DFT results

At the rev-vdW-DF2 level, Nb2S5 in #59 shows an average electron effective mass of 0.61 m0.

According to rSCAN, Li2GeS3 (lithium metathiogermanate) in #36 has an average electron effective mass of 0.74 m0.

At the DFT-PBEsol level, SrSc2HfO6 in Imm2 (at 4 GPa) shows an average electron effective mass of 1.30 m0.

At the DFT-PBEsol level, YScAlN3 in #156 (remark: doubtful: the gap is so narrow that the bands may be inverted) shows an average electron effective mass of 0.27 m0.